Calculated properties

crystal & symmetry & system & theory & result & observed \\
\hline
CuO & P4_2/mmc, no. 131 & - & GGA-PBE & formation energy -0.57 eV/atom & CuO (C2/c): formation enthalpy = -157 kJ/mol (298 K) \\
tetragonal BaO2 & I4/mmm, no. 139 & (001) slab, t_film = 6.9 Å & HSE06@PBE & E_vac − E_CBM 1.48 eV & - \\
Mg4Zn4Te7Se & Pm, no. 6 & - & PET-OMat-S+D3(BJ) (machine-learned potential) & V/N 29.8 Å³ per atom & - \\
Mg3HgZn2O6 & P1, no. 1 & - & SevenNet-l3i5+D3(BJ) (machine-learned potential) & V/N 12.9 Å³ per atom & - \\
PtAsCu6 & Fm-3m, no. 225 & Pd_Pt, sublattice concentration 1/4 & GGA-PBE & density of states within about 0.4 eV of the Fermi energy 0.342 states/eV per atom & - \\
rutile ZnF2 & P4_2/mnm, no. 136 & - & GGA-PBEsol & formation energy -2.30 eV/atom & formation enthalpy = -2.641 eV/atom (298 K, fluorine bomb calorimetry) \\
ordered Sn0.5Ge0.5O2 & I4_1/a, no. 88 & (001) slab, t_film = 10.7 Å & MS2 & ionisation energy 8.06 eV & - \\
TiNbGe4 & Amm2, no. 38 & (010) slab, t_film = 7.4 Å & GGA-PBE & mean nearest-neighbour distance 2.600 Å; film thickness (nucleus to nucleus) 6.217 Å; separation of the closest pair of atoms 2.531 Å & - \\